- unsupported (110) slab of rutile TiO2 (space group P42/mnm) containing 6 cation layers, 2×1 in-plane supercell, bare slab, 1 Zn replacing Ti plus 1 O vacancy in a 38 Å² cell, dopants in the topmost cation layer: PBEsol on r²SCAN+rVV10 geometries (remark: the same calculation in r2SCAN+rVV10 missed its lab check) energy of segregation from the centre of the film (negative if favourable) -0.265 eV per Zn
- free-standing (001) slab of polar orthorhombic (Pca21) Hf0.5Zr0.5O2 with 6 cation layers, polar along c, Hf and Zr alternating plane by plane, 1×2 supercell, 2 OH⁻ added to the positive end and 2 H⁺ added to the negative end of the polarization, 1 Zn replacing Hf and 1 missing O per 53 Å² cell, dopants placed in the outermost cation layer at the negative end: PBEsol on r²SCAN+rVV10 geometries (remark: the same calculation in r2SCAN+rVV10 missed its lab check; includes a lasting rearrangement of the host; the doped film is only metastable with the dopants in the middle; includes a rearrangement of a face with the dopants in the middle) energy of segregation from the centre of the film (negative if favourable) -1.292 eV per Zn